We ran transition-state theory on optB88-vdW//r2SCAN+rVV10 on the reaction HfCp(NMe2)3 → Hf(C5H5)(NMe2)2* + NMe2* (HfCp(NMe2)3 = (cyclopentadienyl)tris(dimethylamido)hafnium) at a full inhibitor layer of 2,2,6,6-tetramethyl-3,5-heptanedione (enol) (bound by Hthd → C11H19O2* + ½ H2; 1.9 per nm²) on pristine Ru(0001) (1.57 nm² supercell, gas pressure 10 Pa) (remark: not checked against measurements; from a constrained structure, not a true saddle; the inhibitors move aside, over an unknown barrier; with estimated vibrations) and found that its log k (base 10, k in s⁻¹) for the surface reaction from the adsorbed state at 250 °C is -31.3.

We ran rev-vdW-DF2//r2SCAN+rVV10 on the reaction Hf(NMe2)4 → C8H23HfN4* + H* (by C-H scission; Hf(NMe2)4 = tetrakis(dimethylamido)hafnium) at a full inhibitor layer of trimethylamine (bound by NMe3 → C3H8N* + ½ H2; 3.4 per nm²), less one molecule per cell, on pristine W(110) (1.48 nm² supercell) (remark: not checked against measurements) and found that its ETS − E(separated reactants) is 0.34 eV, its surface reaction barrier starting from the adsorbed state is 1.07 eV, its change in transition-state energy due to the inhibitor (inhibited − uninhibited, most favorable site on each) is 3.38 eV and its reaction energy from the separated reactants to the adsorbed products is -1.00 eV.

When oxygen vacancy (V_O) in amorphous indium zinc oxide with In:Zn = 1:3 (averaged over samples, Fermi level at EC, chemical potential from ½O2) is calculated with DFT (r2SCAN) (remark: a learned potential made the glass; not checked against measurements), the site-minimum formation energy, charge +2 is 1.53 eV and the site-minimum formation energy, charge 0 is 2.69 eV.

We ran r2SCAN ΔSCF on r2SCAN+rVV10 geometries on an O atom (in OH; bonded to H, and to Si of the surface; accepting an H bond from O) of reacted H2O2 (split into OH (on Si) and OH (on Co and Si)) on Si-terminated bare CoSi2(111) surface (outermost trilayer Si-Co-Si) (at a coverage of 0.91/nm²) (remark: its lab check passed, but had no case like this; other products may be lower) and found that its O 1s binding energy (referenced to the Fermi level, calibrated to one measured line) is 531.60 eV.

When B-doped wurtzite GaN with B on 4.17% of cation sites (fully relaxed Ga46B2N48 supercell, one special quasi-random structure) is calculated with DFT (PBEsol) (remark: the same calculation in r2SCAN+rVV10 missed its lab check), the ion-clamped dielectric constant perpendicular to c is 5.83 and the high-frequency relative permittivity ε∞ along c is 6.02.

When the gas-phase ion-pair formation e⁻ + SnCl3(NMe2) → SnCl3⁻ + NMe2⁺ + e⁻ is calculated with B2GP-PLYP-D3(BJ)//ωB97X-D3(BJ) (remark: not checked against measurements; a ground state's spin is unsure; the ion is taken intact, though it has a lower isomer), the reaction threshold energy from thermochemistry at 0 K is 7.21 eV.

When the etch step (*Si)3Si• + BCl3(g) → (*Si)3SiCl + BCl2(g) (the dangling bond taking Cl from BCl3) on mono-F-terminated Si(111), one F per top-layer Si (1.15 nm² surface cell) is calculated with HSE06-D3(BJ)//r2SCAN+rVV10 with a ωB97M-V cluster correction (remark: not checked against measurements), the reactant adsorption energy before reaction (negative means binding) is -0.31 eV, the E_rxn, isolated reactants to isolated products is 0.96 eV, the reaction energy before product desorption, relative to the separated reactants is 0.75 eV and the desorption energy of the gaseous reaction product is 0.20 eV.

When a Si atom (in Cl2Si; bonded to 2 Cl, and to Si and Ge of the surface) of reacted SiCl2 (inserted into a surface Ge-Si bond) on Si0.5Ge0.5(100)-(2×1), with one H on each dimer atom (coverage 0.82 per nm²) is calculated with r2SCAN ΔSCF on r2SCAN+rVV10 geometries (remark: its lab check passed, but had no case like this; one random arrangement of the alloy; other products may be lower), the Si 2p3/2 BE (vs. E_vac of the adsorbate-free surface, one-point calibration to experiment) is 105.91 eV, the silicon 2p3/2 core-electron binding energy shift (ΔCEBE) from the same level in the substrate is 1.95 eV, the Si 2p3/2 initial-state shift vs. the substrate line is 1.33 eV and the final-state (screening) contribution to the Si 2p3/2 binding energy shift from the substrate line is 0.62 eV.

When the sulfur–iodine neutral-atom pair in isolation (zero of energy at infinitely separated atoms, lowest electronic state obtained) is calculated with scalar-relativistic r2SCAN (remark: not checked against measurements), the interatomic potential energy U(r) at r = 0.25 Å is 8869.8 eV, the interatomic potential energy U(r) at r = 0.3 Å is 5920.0 eV, the interatomic potential energy U(r) at r = 0.35 Å is 4027.2 eV, the interatomic potential energy U(r) at r = 0.4 Å is 2825.9 eV, the interatomic potential energy U(r) at r = 0.45 Å is 2054.0 eV and the interatomic potential energy U(r) at r = 0.5 Å is 1539.9 eV.

When SiH3(NMe2) adsorbed on hydroxylated bixbyite Y2O3(111), with 3.1 bridging OH per nm² (molecularly adsorbed at 0.52 per nm²) is calculated with r2SCAN+rVV10, the adsorption-induced deformation energy of the surface is 0.72 eV, the E_def(adsorbate) is 2.17 eV, the ΔE_int of the deformed adsorbate and slab is -4.46 eV and the nonlocal vdW term of the adsorption energy is -0.43 eV.

When a short-circuited TiN(111)/Hf0.5Zr0.5O2(001)/TiN(111) capacitor with a polar Pca2_1 film and Ti-terminated electrodes (8 cation planes thick, ordered alloy, rock-salt TiN strained to fit the film, abrupt single-domain model, polarization counted from cubic fluorite, with Ti in place of all the outermost cations at its top interface, polarized toward the top interface) is calculated with r2SCAN+rVV10 (remark: not checked against measurements; sensitive to spin; the film became distorted at an interface), the electric field in the film perpendicular to the interfaces (positive in the polarisation direction) is -1.7 MV/cm.

When an N atom (bonded to 2 C and Ta; N-C 1.45 Å, N-Ta 1.98 Å) of gaseous pentakis(dimethylamido)tantalum (Ta(NMe2)5) (isolated molecule) is calculated with r2SCAN on r2SCAN+rVV10 geometries, the Q_Bader of N (ground state) is -1.29 e and the Bader charge on core-ionised N, counting the hole's positive charge is -1.19 e.

When Si-covered Mo(111) surface (atomic Si adlayer) (surface cell area 1.2 nm²) is calculated with optB88-vdW//rev-vdW-DF2 (remark: lies above a mixture of thinner and denser layers in rev-vdW-DF2), the ΔEf per adsorbate at 2.5 nm^-2 vs. SiH4(g) and H2(g), mean is -1.73 eV.

We ran r2SCAN on r2SCAN+rVV10 geometries on a C atom (bonded to 3 H and N; one of 2 alike) of intact adsorbed SiMe3(NMe2) on bare Cu(111) surface (at a coverage of 1.14/nm²) and found that its Q_Bader of C (ground state) is 0.31 e, its Bader charge on core-ionised C, counting the hole's positive charge is -0.80 e and its increase in the adsorbate's Bader electron population with the core hole (an overestimate of the charge transfer) is 0.37.

We ran r2SCAN + spin-orbit coupling on SrZn5 [P6/mmm] (r2SCAN structure) and found that its a-axis ρ₀λ figure of merit in the constant-mean-free-path approximation is 13.3 ×10⁻¹⁶ Ω m², its ρλ along the c axis at constant λ is 10.9 ×10⁻¹⁶ Ω m² and its resistivity × mean free path (constant MFP, based on direction-averaged conductivity) is 12.4 ×10⁻¹⁶ Ω m².

When an In atom (bonded to 6 O at 2.09 to 2.31 Å) in amorphous In-Ga-Zn oxide (In:Ga:Zn = 10:1:1) (defect-free, quenched sample 4) is calculated with LAK on r2SCAN geometries (remark: such values missed their lab check, which had only other elements; a learned potential made the glass), the C_Q (e²qQ/h) of ¹¹⁵In is -219 MHz.